First-principles data

With SCAN+rVV10, we obtain for the (010) face of SrSbO2Cl in P21/m (d_slab = 6.2 Å) (remark: doubtful: it includes the strain energy of another functional's geometry) a surface energy γ of 0.58 J/m^2.

Calculations on a neutral Cl interstitial in NaK2SbCl6 in R3 (pure-element reservoirs, 30-atom supercell) with hybrid DFT (HSE06) yield a formation energy E_f of 0.58 eV.